DFT results

crystal	case	functional	remark	result
bare amorphous InGaZnO4	Cl atom (in Cl5Si2; bonded to Si, and to Zn of the surface) of reacted Si2Cl6 (split into Cl5Si2 (on O and Zn) and Cl (on Ga)), coverage 0.86 per nm²	r2SCAN ΔSCF on r2SCAN+rVV10 geometries	not checked against measurements; one small patch, and a learned potential made the glass; other products may be lower	Cl 2p3/2 binding energy minus that of Cl bonded to Si in gaseous Si$_2$Cl$_6$ -0.08 eV; Cl 2p3/2 initial-state shift vs. Si-bound Cl in Si$_2$Cl$_6$(g) 1.24 eV; final-state component ΔE$_{final}$ of the Cl 2p3/2 shift from Cl bonded to Si in Si$_2$Cl$_6$ gas -1.32 eV
non-crystalline Al$_2$O$_3$ carrying 7.2 fluorine atoms per nm² of surface	Cl atom (in Cl3Hf; bonded to Hf; Cl-Hf 2.33 Å) of reacted HfCl4 (split into Cl3Hf (on F and O) and Cl (on Al)), coverage 0.90 × 10¹⁴ cm⁻²	r2SCAN ΔSCF on r2SCAN+rVV10 geometries	not checked against measurements; one small patch, and a learned potential made the glass; the surface is metastable, as it has a lower form; other products may be lower	Cl 2p3/2 binding energy minus that of Cl bonded to Hf in gaseous HfCl$_4$ -0.79 eV; Cl 2p3/2 initial-state shift vs. Hf-bound Cl in HfCl$_4$(g) 0.12 eV; final-state component ΔE$_{final}$ of the Cl 2p3/2 shift from Cl bonded to Hf in HfCl$_4$ gas -0.91 eV
hydroxylated monoclinic HfO2(-111), with 2.3 terminal OH and 2.3 bridging OH per nm²	Cl atom (bonded to Si; accepting an H bond from O) of intact adsorbed Si(nPr)Cl3, coverage 0.76 per nm²	PBEsol ΔSCF on r2SCAN+rVV10 geometries	not checked against measurements; at best metastable, as a reacted form is lower	core-level Cl 2p3/2 binding-energy shift (relative to Cl bonded to Si in gaseous Si(nPr)Cl3) -2.07 eV
amorphous SiO$_2$ with 4.1 OH groups/nm²	Cl atom (in a molecule with no bond to the surface; bonded to 3 F) of intact adsorbed ClF3, coverage 0.69 × 10¹⁴ cm⁻²	HSE06 ΔSCF on r2SCAN+rVV10 geometries	not checked against measurements; one small patch, and a learned potential made the glass; the surface is metastable, as it has a lower form; less sure, as electrons probably drifted into a level that the hole pulls down; a charge-transfer final state, so the main line may lie higher	Cl 2p3/2 binding energy shift relative to Cl bonded to 3 F in gas-phase ClF$_3$ -1.35 eV
Ru(0001)-p(2×2)-O (θ = 1/4, hcp sites)	Cl atom (bonded to Si) of intact adsorbed SiMe2Cl2, coverage 0.99 × 10¹⁴ cm⁻²	r2SCAN ΔSCF on r2SCAN+rVV10 geometries	not checked against measurements; at best metastable, as a reacted form is lower; the hole is probably overscreened in this small cell; a charge-transfer final state, so the main line may lie higher	core-level Cl 2p3/2 binding-energy shift (relative to Cl bonded to Si in gaseous SiMe2Cl2, after adding the adsorbate-free surface's work function) -0.42 eV; final-state (screening) part of the Cl 2p3/2 shift (relative to Cl bonded to Si in gaseous SiMe2Cl2, after adding the adsorbate-free surface's work function) -1.24 eV
bare Mo(110) surface	Cl atom (bonded to Si) of intact adsorbed SiH2Cl2, coverage 0.89 × 10¹⁴ cm⁻²	r2SCAN ΔSCF on r2SCAN+rVV10 geometries	not checked against measurements; at best metastable, as a reacted form is lower	Cl 2p3/2 core-level shift (CLS) from Cl bound to Si in gas-phase SiH$_2$Cl$_2$ after conversion to the vacuum scale by adding the adsorbate-free surface's work function -2.69 eV; initial-state term of ΔE$_B$(Cl 2p3/2) relative to Cl attached to Si in SiH$_2$Cl$_2$ gas, after adding the work function Φ of the adsorbate-free surface -0.25 eV; final-state contribution to the Cl 2p3/2 core-level shift relative to Cl bonded to Si in gas-phase SiH$_2$Cl$_2$, with the work function of the adsorbate-free surface added -2.44 eV
bare β-Si3N4(0001)	Cl atom (bonded to Al, and to Si of the surface) of intact adsorbed AlMe2Cl, coverage 0.67 per nm²	HSE06 ΔSCF on r2SCAN+rVV10 geometries	not checked against measurements; the surface is metastable, as it has a lower form; at best metastable, as a reacted form is lower	core-level Cl 2p3/2 binding-energy shift (relative to Cl bonded to Al in gaseous AlMe2Cl) 1.14 eV
Ir(111), with a quarter layer of O in fcc hollows (2×2)	Cl atom (in ClGe; bonded to Ge) of reacted GeCl4 (split into ClGe (on Ir) and 3 × Cl (on Ir)), coverage 0.98 per nm²	r2SCAN ΔSCF on r2SCAN+rVV10 geometries	not checked against measurements; other products may be lower	Cl 2p3/2 core-level shift (CLS) from Cl bound to Ge in gas-phase GeCl$_4$ after conversion to the vacuum scale by adding the adsorbate-free surface's work function -2.56 eV; initial-state term of ΔE$_B$(Cl 2p3/2) relative to Cl attached to Ge in GeCl$_4$ gas, after adding the work function Φ of the adsorbate-free surface 0.04 eV; final-state contribution to the Cl 2p3/2 core-level shift relative to Cl bonded to Ge in gas-phase GeCl$_4$, with the work function of the adsorbate-free surface added -2.60 eV